DFT results

Compound & Symmetry & Theory & Remark & Alloy formation enthalpy from the P$\bar{4}$3m parent compounds Au$_3$VSe$_4$ and Ag$_3$VSe$_4$ [meV per atom] \\
\hline
tetragonal AgAu$_2$VSe$_4$ & P$\bar{4}$2m & SevenNet-l3i5 (machine-learned potential) & doubtful: the cell and its end members may not have kept one structure & -2.158 \\
tetragonal Ag$_2$AuVSe$_4$ & P$\bar{4}$2m & AM05+U & doubtful: the cell and its end members may not have kept one structure & -0.130 \\